DFT results

Formula; Space group; System; Theory; Remark; Surface energy γ [J/m2]
Hg8Cd7PtO16; C2/m; (20-1) surface; DFT (r2SCAN); may be polar; 0.57
NiYZn(201) surface; Pnma; no spin; DFT (r2SCAN); -; 1.42
Ni₃B (trinickel boride); Pnma; (121) facet, no spin; DFT (r2SCAN); -; 2.62
Cu₂Ge₂Pr(103) surface; I4/mmm; -; DFT (r2SCAN); -; 1.04